Compound & Method & Remark & Fragmentation energy at 0 K [eV] \\
\hline
the gas-phase dissociation SnMe2(tBu)⁻ → SnMe2 + tBu⁻ & ωB97M-V//ωB97X-D3(BJ) & not checked against measurements & 3.09 \\
reaction PbF$_2$⁺(g) → PbF(g) + F⁺(g) & ωB97M-V//ωB97X-D3(BJ) & not checked against measurements & 10.41 \\